Simulation summary

hexagonal scandium selenite (Sc₂(SeO₃)₃) [No. 176] / hybrid DFT (HSE06) / formation energy per atom: -1.87 eV atom⁻¹ [observed: Sc2(SeO3)3 (amorphous): formation enthalpy = -660.91 kcal/mol (298 K, solution calorimetry)]
triclinic P₄N₂H₄S₄ [No. 1] / r2SCAN+D4 / formation energy per atom: -0.23 eV atom⁻¹